Simulation summary

monoclinic ZrTaSnS6 (Cm) / rVV10 / mean density of states in a window of roughly ±0.2 eV centred on E_F: 0.275 states/eV per atom